formula; symmetry; theory; average DOS within approximately ±0.4 eV of the Fermi level [states/eV per atom]
monoclinic CoZr3Si3; C2/m; HSE06 hybrid DFT; 0.375